Simulation summary

Crystal; System; Theory; Remark; Quadrupole coupling C_Q of ¹¹⁵In [MHz]; Field-gradient asymmetry η
amorphous indium gallium zinc oxide with an atomic ratio of In:Ga:Zn = 1:3:2; In atom (bonded to 6 O at 2.14 to 2.26 Å), quenched structure 2, no defects; DFT-r2SCAN; "such values missed their lab check, which had only other elements; a learned potential made the glass"; 117; 0.22
a-In-Ga-O (cation ratio In:Ga = 1:1); "In atom (with a share of the trapped electrons; neighbours O at 2.17, 2.21, 2.23 and 2.29 Å; nearest metal In at 2.87 Å; 1.83 Å from the defect) at an O vacancy (charge 0; the missing O was bonded to 2 In and 1 Ga; nearest metals In at 1.6 Å, In at 1.8 Å, Ga at 2.2 Å, Ga at 3.6 Å and Ga at 3.7 Å)"; HSE06 on r2SCAN geometries; "such values missed their lab check, which had only other elements; a learned potential made the glass"; -288; 0.68
a-In-Ga-O (cation ratio In:Ga = 2:1); In atom (bonded to 6 O at 2.10 to 2.39 Å), quenched structure 2, no defects; DFT-r2SCAN; "such values missed their lab check, which had only other elements; a learned potential made the glass"; 212; 0.82
low-density amorphous InGaZnO4 (4.75 g/cm³); "In atom (bonded to 6 O; 3.55 Å from the defect) at an O vacancy holding two H (charge 0; as two H on metals; the missing O was bonded to 1 In, 1 Ga and 1 Zn; nearest metals Ga at 2.0 Å, Zn at 2.2 Å, In at 2.2 Å, Ga at 3.0 Å and Zn at 3.7 Å)"; DFT-r2SCAN; "such values missed their lab check, which had only other elements; a learned potential made the glass"; -185; 0.76